DFT results

Crystal & Symmetry & System & Theory & Remark & Result \\
\hline
CuAl2 & I4/mcm & free-standing 4.8 nm thick (110) film, 45 atomic layers, both faces Al-terminated and cut 1.35 Å above the next Al layer, 300 K, current along [001] & RPBE on rescaled r²SCAN geometries & not checked against measurements & Sharvin conductance per width GSh/W at a Fermi-level offset of -0.2 eV 54.3 G₀/nm; Sharvin conductance per width GSh/W at a Fermi-level offset of -0.1 eV 54.8 G₀/nm; Sharvin conductance per width GSh/W at a Fermi-level offset of +0.1 eV 54.8 G₀/nm; Sharvin conductance per width GSh/W at a Fermi-level offset of +0.2 eV 53.2 G₀/nm \\
orthorhombic titanium disilicide & Fddd, No. 70 & free-standing (111) slab, 3.1 nm thick,, a < b < c, 50 atomic layers thick, both surfaces Si-terminated, cut 0.28 Å above the next Si plane, T = 300 K, transport along [1-10] & RPBE on rescaled r²SCAN geometries & not checked against measurements; partly reconstructed from the ideal cut & G_ball/W 18.0 G₀/nm; ballistic conductance normalised to cross-sectional area 0.445 ×10¹⁵ S/m²; ballistic G/A as a fraction of the bulk value 0.726; electrical conductivity normalized to the bulk value for the same constant relaxation time 0.441 \\